DFT results

When [Si(C$_{6}$H$_{4}$O$_{2}$)$_{3}$]²⁻ in aqueous solution (octahedral, singlet, ligand bound by 6 phenolic O; ligand, in any protonation state: catecholate) is calculated with ωB97M-V/SMD//B3LYP-D4 with no outer waters, the intrinsic atomic orbital charge on Si is 1.79 e and the mean intrinsic atomic orbital charge per catecholate ligand is -1.26 e.